TaNiGa [F-43m, no. 216], temperature: 300; Boltzmann equation in PET-MAD, on a structure that the potential relaxed and DFT didn't; mean lattice thermal conductivity at 300 K by the Boltzmann equation in a learned potential: 20.43 W/(m K); lattice thermal conductivity in its best direction at 300 K by the Boltzmann equation in a learned potential: 20.43 W/(m K); lattice thermal conductivity in its worst direction at 300 K by the Boltzmann equation in a learned potential: 20.43 W/(m K); ratio of the best direction's lattice thermal conductivity to the worst's at 300 K by the Boltzmann equation in a learned potential: 1.00; mean lattice thermal conductivity with one isotope of each element at 300 K by the Boltzmann equation in a learned potential: 20.64 W/(m K); mean width of the phonons, as a share of their frequency, at 300 K by the Boltzmann equation in a learned potential: 0.58 %